Simulation summary

Co$_{3}$Ru in Pm-3m
functional: AM05
remark: doubtful: it includes the strain energy of another functional's geometry
ΔE$_{mix}$ vs. Fm-3m Co and Fm-3m Ru: 85.27 meV per atom

K$_{2}$SnAs$_{2}$ in C2/c, point defect Bi$_{Sn}$, 1 of 6 replaced
functional: HSE06
remark: doubtful
theoretical widest band gap in the vicinity of the Fermi level: 0.605 eV

In3GaSb4 in P-43m
functional: PET-OMAD-S (machine-learned potential)
longitudinal wave velocity of the polycrystalline aggregate: 3.532 km s⁻¹
transverse acoustic velocity v$_{T}$ in polycrystalline form: 1.939 km s⁻¹
elastic-constant Debye temperature T$_{D}$: 200.6 K

L12 Pt3Mn in Pm-3m, (111) surface, 9.1 Å film
functional: WC
remark: doubtful: it includes the strain energy of another functional's geometry
surface formation energy: 1.98 J m-2

SiGeO4 in I41md, (110) surface, 6.5 Å film
functional: PBEsol
ionization potential: 8.51 eV

Pb$_{3}$CdTe$_{4}$(100) in C2/m, film 7.3 angstroms in thickness
functional: PBE
remark: doubtful: it includes the strain energy of another functional's geometry
surface formation energy: 0.36 J m-2

AgAl$_{3}$(010) in C2/m, film 8.9 angstroms in thickness
functional: PBE
avg. NN distance r$_{NN}$: 2.745 angstrom
geometric slab thickness excluding atomic radii: 7.141 angstrom
shortest nearest-neighbor distance: 2.712 angstrom

AgAlTe$_{2}$(11-20) in R-3m, film 6.1 angstroms in thickness
functional: PBE
surface formation energy: 0.42 J m-2